Compound, Symmetry, Method, Calculated energy band gap [eV]
Cu2Cs3Br9, "R-3c, #167", r²SCAN, 0.42
BaAlO4, "P-3m1, #164", r²SCAN, 0.00